DFT results

We ran optB88-vdW//r²SCAN+rVV10 on the reaction O-H* + GeH4 → O-GeH3* + H2 on amorphous SiO2 film surface with an areal OH density of 4.1/nm² (1.45 nm² cell) (remark: not checked against measurements; one patch of a glass that a learned potential made; the slab has a lower form) and found that its reaction energy with the products still adsorbed, referenced to the separated reactants is -0.40 eV, its ΔEr for non-interacting reactants going to non-interacting products is -0.32 eV and its desorption energy E_des of the gas-phase product is 0.08 eV.
When SiF2I2 adsorbed on Si-terminated NiSi2(111) is calculated with detailed balance with unit sticking on optB88-vdW//rev-vdW-DF2 (remark: the same calculation in rev-vdW-DF2 missed its lab check on binding energies), the lg(k_des/s⁻¹) at T = 200 °C is 11.2, the lg(k_des/s⁻¹) at T = 300 °C is 12.1 and the lg(k_des/s⁻¹) at T = 400 °C is 12.8.
When perovskite CaZrO3 ((001) film at +2% biaxial strain, space group P21/m) is calculated with r²SCAN+rVV10 (remark: not checked against measurements), the energy of the strained cell relative to the stress-free cell is 51.7 meV per formula unit and the ½(σ11 + σ22) in the film plane (positive when tensile) is 6.3 GPa.
We ran DFT-r2SCAN on an O vacancy (charge +1; the missing O was bonded to 1 Ga and 3 Zn; nearest metals Ga at 1.9 Å, Zn at 2.1 Å, Zn at 2.8 Å, Zn at 3.1 Å and Ga at 3.3 Å) in a-InGaZnO4 (cooling rate 3 K/ps) (remark: not checked against measurements; a learned potential made the glass; it may ionize in a larger cell; this form is never the stable one in HSE06) and found that its second-moment width √M2 of the full In, Ga and H ESR hyperfine envelope is 87.6 mT, its square root of the second central moment of the full EPR spectrum due to In, Ga and H hyperfine interactions without the nucleus contributing most is 10.2 mT and its spin-density participation ratio normalised to a cell of about 170 atoms is 0.031.
When Al(CH3)3* → Al(CH3)2* + CH3* on Al-terminated Al3Ta(110) is calculated with RPBE//rev-vdW-DF2 (remark: this method puts whole depositions too far uphill), the energy of reaction with all species adsorbed separately is 0.01 eV.
When Al(N(CH3)2)2(CH3) adsorbed on Al-terminated Al3Ti(110) is calculated with detailed balance with unit sticking on rev-vdW-DF2 (remark: this method missed its lab check on binding energies), the lg(k_des/s⁻¹) at T = 200 °C is -6.4, the lg(k_des/s⁻¹) at T = 300 °C is -1.7 and the lg(k_des/s⁻¹) at T = 400 °C is 1.5.
We ran transition-state theory on rev-vdW-DF2//r²SCAN+rVV10 on the reaction AlMe2(OiPr) → AlMe(OiPr)* + Me* (AlMe2(OiPr) = isopropoxodimethylaluminium) at a full inhibitor layer of (dimethylamino)trimethylsilane (bound by SiMe3(NMe2) → SiC5H14N* + ½ H2; 1.9 per nm²), less one molecule per cell, on clean Ru(0001) (1.57 nm² cell, gas at 10 Pa) (remark: not checked against measurements; an unconfirmed saddle; with estimated vibrations) and found that its log10 of the site-normalized net reaction rate in s⁻¹ at 150 °C, with competing channels neglected is 4.4, its log10 of the site-normalized net reaction rate in s⁻¹ at 250 °C, with competing channels neglected is 4.3 and its log10 of the site-normalized net reaction rate in s⁻¹ at 350 °C, with competing channels neglected is 4.2.
When an Mo atom occupying an Ni site in amorphous Ni50Ta50 (mean over sites) is calculated with RPBE on r²SCAN geometries (remark: not checked against measurements; a learned potential made the glass; only 2 sites gave a value; sites were chosen for an easy hop of the host's atom), the solute–vacancy binding energy for an adjacent Ni vacancy (positive = attraction) is 0.21 eV.
When H at the Cu(111)/TaN(0001) coincidence interface with N-terminated WC-type TaN (most stable interstitial site, one solute atom per 0.66 nm², matched at 4:3 surface cells, rotated by 30°, TaN strained by -0.6% and -0.6%) is calculated with DFT-r2SCAN (remark: not checked against measurements; an idealized interface, with no sites tried inside the TaN), the segregation energy from interstitial solution in bulk copper (negative when the solute is bound) is 0.06 eV.
When the reaction Hf* + 4 F* + SiI4(g) → Hf vacancy + HfF3I(g) + SiFI3(g) at a top Hf atom (originally bonded to 6 F) on non-crystalline HfF4 (1.39 nm² cell) is calculated with rev-vdW-DF2//r²SCAN+rVV10 (remark: r2SCAN+rVV10 missed its lab check on which materials etch; one site of one small amorphous model), the overall energy of reaction per atom etched is 2.09 eV.
When an In atom (bonded to 5 O; to 6 O without the defect; 3.01 Å from the defect) at interstitial H (charge +1; as a hydroxyl; nearest metals Ga at 2.4 Å, Zn at 2.6 Å, Zn at 2.8 Å, Ga at 2.8 Å and In at 3.0 Å) in amorphous In-Ga-Zn oxide (In:Ga:Zn = 1:1:2) is calculated with DFT-r2SCAN (remark: not checked against measurements; a learned potential made the glass; without the cell's charged background, about 0.2 eV higher per unit of positive charge; with the core hole its sign may differ), the initial-state chemical shift of the In 1s binding energy from its mean in the defect-free film is -0.06 eV and the initial-state ΔBE(In 1s) vs. the same atom without the defect is 0.25 eV.
When gaseous PbOCl2⁻ (doublet, anion of: dichlorooxolead) is calculated with ωB97X-D3(BJ), the harm. freq. (mode 1/6, ascending) is 89 1/cm, the harm. freq. (mode 2/6, ascending) is 94 1/cm, the harm. freq. (mode 3/6, ascending) is 118 1/cm, the harm. freq. (mode 4/6, ascending) is 247 1/cm, the harm. freq. (mode 5/6, ascending) is 271 1/cm and the harm. freq. (mode 6/6, ascending) is 440 1/cm.
When a lone titanium (Ti) atom on free-standing pristine monolayer 1H-WSe2, lattice stretched 6% in both in-plane directions is calculated with r²SCAN+rVV10 (remark: not checked against measurements; may not be converged; a trap on the path costs more to leave; the highest hop lies on one face, not in the crossing; assumes that the spin changes freely), the energy barrier for passing through the monolayer from the landing site is 0.51 eV.
We ran r²SCAN on r²SCAN+rVV10 geometries on a surface O atom (bonded to Ti, and to Ti of the adsorbate; 0.3 Å below the adsorbate-free surface's top heavy atom) beside the adsorbed product of the step O-Ti(OiPr)3* + O3 → O-Ti(OiPr)2(OCMe2-OOOH)* (earlier: Ti(OiPr)4 binds at O-H and loses OiPr as iPrOH) on anatase TiO2(001) hydroxylated to 4.7 terminal OH groups/nm² (coverage 0.78 per nm²) (remark: the real surface's full reconstruction is left out; the product may have lower forms) and found that its ground-state partial charge on O from Bader analysis is -1.08 e and its Bader atomic charge q(O) in the core-hole final state, hole charge counted is -0.69 e.
We ran ωB97M(2)//PBE0-D3(BJ) on the gas-phase reaction ZrCl3(Me-amd) → ZrCl3 + Me-amd (Me-amd: N,N'-dimethylacetamidinato) (remark: not checked against measurements) and found that its bond strength as the dissociation enthalpy at T = 298 K is 466.3 kJ mol⁻¹.
When 12.5 cat.% Ce-doped tetragonal ZrO2 (P42/nmc), dopants filling adjacent cation planes in turn normal to the polar-phase c axis (stress-free, Zr28Ce4O64 cell) is calculated with DFT-r2SCAN (remark: the same calculation in r2SCAN+rVV10 missed its lab check), the mean static relative permittivity at constant strain is 54.8, the smallest principal static relative permittivity, strain-clamped is 20.6, the ε2^S (static, ε1^S ≤ ε2^S ≤ ε3^S, principal values) is 67.8 and the largest principal low-frequency dielectric constant, clamped (fixed strain) is 76.1.
We ran RPBE on W_Si in Mo3Si (trimolybdenum silicide) [Pm-3n, #223] (remark: not checked against measurements) and found that its defect formation energy relative to the lowest-energy W site at the Mo-rich limit where a native defect becomes spontaneous is 0.00 eV, its defect formation energy relative to the lowest-energy W site at the Si-rich limit where a native defect becomes spontaneous is 3.10 eV and its ΔEf relative to the most stable W site (midpoint chemical potentials) is 1.36 eV.
When polar orthorhombic HfO2 (space group 29) with a cation-site Zr fraction of 25% (stress-free, one quasi-random Hf24Zr8O64 cell, single domain, axis 1 the long one and 3 along the polarization as counted from fluorite) is calculated with DFT-r2SCAN (remark: not checked against measurements), the elastic stiffness constant C11 is 382 GPa, the elastic stiffness constant C22 is 411 GPa, the elastic stiffness constant C33 is 403 GPa, the elastic stiffness constant C23 is 132 GPa, the elastic stiffness constant C13 is 110 GPa and the elastic stiffness constant C12 is 146 GPa.
We ran RPA+rSE@PBEsol//r²SCAN+rVV10 on MeOH adsorbed on hydroxylated α-Al2O3(0001), with 15.3 bridging OH per nm² (coverage 0.73 per nm², intact) (remark: not checked against measurements) and found that its E_slab+ads − E_slab − E_ads,free is -0.67 eV.
We ran rev-vdW-DF2 on an antiparallel PtSe2 bilayer at the midpoint of the sliding path from AbC AcB to AbC BaC (under a vertical pressure of 2 GPa, sites lettered from the bottom, anions in capitals) (remark: not checked against measurements; sensitive to the choice of valence shells) and found that its H − H(AbC AcB) is 50.60 meV per unit cell and its interlayer gap Δz between the interfacial atomic planes is 2.722 Å.
We ran r²SCAN-D4//ωB97X-D3(BJ) on the Rh(CO)3⁺ + H + 2e⁻ channel in electron ionization of gaseous RhH(CO)3 (remark: not checked against measurements) and found that its reaction threshold energy from thermochemistry at 0 K is 10.68 eV.
When a Zn atom (bonded to 4 O; 3.34 Å from the defect) at an O vacancy (charge +2; the missing O was bonded to 4 Zn; nearest metals Zn at 2.1 Å, Zn at 2.4 Å, Zn at 2.5 Å, Zn at 2.9 Å and Ga at 3.0 Å) in amorphous Ga-Zn oxide (Ga:Zn = 1:2) is calculated with HSE06 on r²SCAN geometries (remark: such values missed their lab check; a learned potential made the glass; includes a lasting rearrangement of the glass), the ⁶⁷Zn NQCC (C_Q) is 18.1 MHz.
We ran HSE06 (partly with r²SCAN force constants) + T-matrix on K_C in 3C-silicon carbide (charge +3) (remark: not checked against measurements; the defect's scattering is probably a little low; a weak resonance can come from the cell's size; from a small supercell, whose images affect the defect strongly) and found that its ν_res for phonon scattering is 3.2 THz.
When the gas-phase reaction W2O2Cl8 → 2 WOCl4 is calculated with ωB97M-V//PBE0-D3(BJ) (remark: not checked against measurements), the ΔH_diss at 298 K is 43.3 kJ mol⁻¹.
We ran PBE0-D3(BJ)//ωB97X-D3(BJ) on gaseous WOS2 (name: oxodisulfidotungsten) (remark: not checked against measurements) and found that its ionisation energy (vertical) is 9.30 eV, its AIE (cation rearranges) is 9.16 eV, its electron affinity (vertical) is 3.36 eV, its EA_ad is 3.66 eV and its first VDE of the corresponding monoanion is 4.34 eV.
We ran HSE06 on r²SCAN geometries on an In atom (bonded to 5 O; 2.87 Å from the defect) at an O vacancy holding two H (charge 0; as two H on metals; the missing O was bonded to 2 In and 2 Ga; nearest metals Ga at 1.7 Å, Ga at 2.2 Å, In at 2.4 Å, In at 2.4 Å and Zn at 3.6 Å) in amorphous In-Ga-Zn oxide (In:Ga:Zn = 4:2:3) (remark: such values missed their lab check, which had only other elements; a learned potential made the glass) and found that its QCC C_Q for In-115 is -130 MHz.
We ran transition-state theory on optB88-vdW//r²SCAN+rVV10 on the reaction RuO4 → RuO4* (in which the surface's Si-N bond parts) at a full inhibitor layer of 1,2,4-triazole (bound by triazole + NH2* → C2H2N3* + NH3; 3.4 per nm²), less one molecule per cell, on non-crystalline Si3N4 with 4.3 surface NH2 and 4.3 surface NH per square nanometer (1.16 nm² cell, gas at 10 Pa) (remark: not checked against measurements; from a constrained structure, not a true saddle; its edge-sharing tetrahedra may be unusually reactive; one patch of a glass that a learned potential made; the final products' energy is unknown; the slab has a lower form; with estimated vibrations) and found that its log10 of the site-normalized net reaction rate in s⁻¹ at 150 °C, with competing channels neglected is -33.8, its log10 of the site-normalized net reaction rate in s⁻¹ at 250 °C, with competing channels neglected is -27.2 and its log10 of the site-normalized net reaction rate in s⁻¹ at 350 °C, with competing channels neglected is -22.6.
When (001)-oriented polar orthorhombic HfO2 (space group Pca2_1) between short-circuited (111)-oriented rhodium electrodes (8 cation planes thick, fcc Rh strained to fit the film, abrupt single-domain model, polarization counted from cubic fluorite, planes counted from the interface that the polarization points away from) is calculated with r²SCAN+rVV10 (remark: not checked against measurements; the electrode is strained by up to 5.8%), the polar cation–anion offset (out of plane, cation plane no. 2) is 0.31 Å, the polar cation–anion offset (out of plane, cation plane no. 3) is 0.31 Å, the polar cation–anion offset (out of plane, cation plane no. 4) is 0.32 Å, the polar cation–anion offset (out of plane, cation plane no. 5) is 0.32 Å, the polar cation–anion offset (out of plane, cation plane no. 6) is 0.32 Å and the polar cation–anion offset (out of plane, cation plane no. 7) is 0.35 Å.
When the reaction Rh(CH2CHCHCH2)(Cp)* → Rh(CH2CHCHCH2)* + (Cp)* on Rh(211) is calculated with optB88-vdW//rev-vdW-DF2 (remark: this method puts whole depositions too far uphill), the energy of reaction with all species adsorbed separately is -1.20 eV.
When NaCl-type AlN with 16.7% Ca and 16.7% Si substitution on the cation sublattice (stress-free, one quasi-random Al32Ca8Si8N48 cell) is calculated with DFT (LDA) (remark: the same calculation in r2SCAN+rVV10 missed its lab check), the relative energy (wurtzite phase = 0) is 319.2 meV per formula unit.
We ran LAK on r²SCAN geometries on an In atom (bonded to 5 O; 2.78 Å from the defect) at interstitial H (charge -1; as a hydroxyl; nearest metals Zn at 2.2 Å, Ga at 2.5 Å, Ga at 2.7 Å, In at 2.8 Å and Ga at 3.0 Å) in amorphous oxide with a metal composition of In:Ga:Zn = 1:3:2 (remark: such values missed their lab check, which had only other elements; a learned potential made the glass; it may ionize in a larger cell; metals trap two of the electrons, and in HSE06 such forms are almost never as stable as charge +1; includes a lasting rearrangement of the glass) and found that its QCC C_Q for In-115 is 193 MHz.
We ran HSE06 on r²SCAN geometries on 3C-SiC (F-43m) with Al on 1.56% of the Si sites (7.6×10²⁰ cm⁻³) (periodic array of neutral dopants, at the undoped r2SCAN lattice, no spin-orbit coupling) (remark: not checked against measurements) and found that its hole Fermi energy (Ev − EF) with the acceptors replaced by host atoms and their holes compensated by jellium is 0.107 eV.